Calculated properties

When Se-site P (P_{Se}) in rhombohedral BaMgSe2 [#166] (site fraction 1/14) is calculated with PBE, the total magnetic moment per cell is 0.999 Bohr magnetons and the largest on-site spin moment is 0.269 Bohr magnetons. When a neutral Al vacancy (site 2 of 3) in GaAl3O6 [R3] (40-atom cell) is calculated with PBEsol (remark: doubtful), the total magnetic moment per cell is 3 Bohr magnetons. We ran r²SCAN+D4 on S-site P (P_{S}) (site 1 of 4) in hexagonal gallium(II) sulfide [#186] (site fraction 1/24) (remark: doubtful) and found that its total magnetic moment per cell is 0.122 Bohr magnetons and its largest on-site spin moment is 0.033 Bohr magnetons. We ran PBE on Se-site Sb (Sb_{Se}) in a sheet of germanium selenide (site fraction 1/18) (remark: doubtful) and found that its total magnetic moment per cell is 0.409 Bohr magnetons and its largest on-site spin moment is 0.024 Bohr magnetons. We ran LDA on O-site Cl (Cl_{O}) (2-fold site) in orthorhombic lithium disilicate [#37] (site fraction 1/20) and found that its total magnetic moment per cell is 1 Bohr magnetons and its largest on-site spin moment is 0.157 Bohr magnetons. We ran r²SCAN+D3(BJ) on Ge-site B (B_{Ge}) (site 1 of 2) in monoclinic SnZrGe2Si2N8 [#6] (site fraction 1/6) and found that its total magnetic moment per cell is 1 Bohr magnetons and its largest on-site spin moment is 0.356 Bohr magnetons. When a neutral vacant N site (Va_{N}) (site 3 of 8) in monoclinic ordered Si0.5Ge2.5N4 [#6] (periodic cell with 28 atoms) is calculated with PBEsol (remark: doubtful), the total magnetic moment per cell is 0.166 Bohr magnetons and the largest on-site spin moment is 0.019 Bohr magnetons. When a neutral vacant Si site (Va_{Si}) (site 2 of 5) in monoclinic ordered Ge0.5Si2.5N4 [#6] (periodic cell with 28 atoms) is calculated with HSE06 (remark: doubtful), the total magnetic moment per cell is 4 Bohr magnetons. We ran PBE on a neutral vacant Ga site (Va_{Ga}) (next to 1 Ga and 3 Se) in trigonal InGa3TeSe3 [#156] (biaxially strained by -0.75% in the (0001) plane (ordered-cell indices), supercell of 32 atoms) (remark: doubtful) and found that its total magnetic moment per cell is 0.333 Bohr magnetons and its largest on-site spin moment is 0.056 Bohr magnetons. When P substituting for S (site 3 of 7) in Mg8S7Se [P3m1] (4.76% P) is calculated with PBE, the total magnetic moment per cell is 0.999 Bohr magnetons and the largest on-site spin moment is 0.585 Bohr magnetons. When As substituting for S (next to 2 Zr) in CaZrS3 [Pnma] (1 in 24) is calculated with r²SCAN (remark: doubtful), the total magnetic moment per cell is 1 Bohr magnetons and the largest on-site spin moment is 0.306 Bohr magnetons. When Ga-site Si (Si_{Ga}) (site 3 of 4) in trigonal Ga4TeSe2S [#156] (site fraction 1/16) is calculated with LDA (remark: doubtful), the total magnetic moment per cell is 0.000 Bohr magnetons and the largest on-site spin moment is 0.000 Bohr magnetons. When neutral interstitial H (H_{i}) in triclinic ordered Hf0.8Ti0.2S2 [#2] (periodic cell with 30 atoms) is calculated with PBE+D3(BJ) (remark: doubtful), the total magnetic moment per cell is 0.108 Bohr magnetons and the largest on-site spin moment is 0.030 Bohr magnetons. When Sn-site In (In_{Sn}) in tetragonal stannous fluoride (In doping level: 25%) is calculated with mBJ, the total magnetic moment per cell is 1 Bohr magnetons and the largest on-site spin moment is 0.567 Bohr magnetons. When O-site N (N_{O}) (next to 2 Ga and 2 In) in rhombohedral InGaO3 [#155] (N doping level: 8.33%) is calculated with PBEsol, the total magnetic moment per cell is 1 Bohr magnetons and the largest on-site spin moment is 0.459 Bohr magnetons. We ran r²SCAN on N substituting for O (site 2 of 8) in CdZnO2 [P3m1] (4.17% N) (remark: doubtful: the moment doesn't fit the electron count, so bands are partly filled on this k-mesh) and found that its total magnetic moment per cell is 1.119 Bohr magnetons and its largest on-site spin moment is 0.479 Bohr magnetons. When As-site Ge (Ge_{As}) (site 2 of 7) in monoclinic In6Ga2PAs7 [#6] (site fraction 1/14) is calculated with PBEsol (remark: doubtful), the total magnetic moment per cell is 0.482 Bohr magnetons and the largest on-site spin moment is 0.060 Bohr magnetons. When a neutral vacant Cl site (Va_{Cl}) (site 1 of 3) in trigonal Cs5RbCl6 [#164] (periodic cell with 36 atoms) is calculated with r²SCAN+D3(BJ)-ATM (remark: doubtful), the total magnetic moment per cell is 1 Bohr magnetons. We ran HSE06 on neutral interstitial Cu (Cu_{i}) in tetragonal HfZrTi2O8 [#82] (periodic cell with 24 atoms) (remark: doubtful) and found that its total magnetic moment per cell is 0.998 Bohr magnetons and its largest on-site spin moment is 0.813 Bohr magnetons. We ran PBEsol on a neutral vacant Cd site (Va_{Cd}) in cubic rubidium cadmium fluoride [#221] (periodic cell with 40 atoms) (remark: doubtful: the moment doesn't fit the electron count, so bands are partly filled on this k-mesh) and found that its total magnetic moment per cell is 1.427 Bohr magnetons and its largest on-site spin moment is 0.094 Bohr magnetons. When Sn-site vanadium in cubic barium stannate (V doping level: 25%) is calculated with PBEsol, the total magnetic moment per cell is 1.001 Bohr magnetons and the largest on-site spin moment is 0.948 Bohr magnetons. We ran PBE on Al-site Cd (Cd_{Al}) in rhombohedral InAlO3 [#155] (Cd doping level: 12.5%) and found that its total magnetic moment per cell is 1 Bohr magnetons and its largest on-site spin moment is 0.113 Bohr magnetons. We ran PBE on Sr-site Ag (Ag_{Sr}) in rhombohedral SrCdF4 [#166] (site fraction 1/4) and found that its total magnetic moment per cell is 1 Bohr magnetons and its largest on-site spin moment is 0.557 Bohr magnetons. We ran PBEsol on a neutral vacant Zn site (Va_{Zn}) in normal spinel zinc orthostannate (periodic cell with 28 atoms) and found that its total magnetic moment per cell is 1.999 Bohr magnetons and its largest on-site spin moment is 0.146 Bohr magnetons.